Ga3P2As (space group P3m1, #156)
functional: r²SCAN
lattice parameter along the a axis: 3.905 angstrom
lattice parameter c: 9.568 angstrom
theoretical density: 4.548 g/cm3
average nearest-neighbor distance ⟨d_NN⟩: 2.373 angstrom

SnPtS2Se2 (space group Pm, #6)
functional: SevenNet-l3i5+D3(BJ) (machine-learned potential)
remark: without LO-TO splitting
top zone-centre optical mode: 285 cm-1

WMo2S4Se2 (space group P3m1, #156), +2.25% strain applied along the [1-100] axis
functional: rev-vdW-DF2
lattice parameter along the a axis: 3.266 angstrom
lattice parameter c: 18.69 angstrom
theoretical density: 6.454 g/cm3
average nearest-neighbor distance ⟨d_NN⟩: 2.443 angstrom
d_min(W–first shell): 2.418 angstrom
longest W bond length in the first coordination shell: 2.554 angstrom

YGe3 (space group Cmcm, #63), -2% equibiaxial strain in (001)
functional: r²SCAN
longest Ge bond length in the first coordination shell: 2.982 angstrom
(001) out-of-plane strain: 1.340 %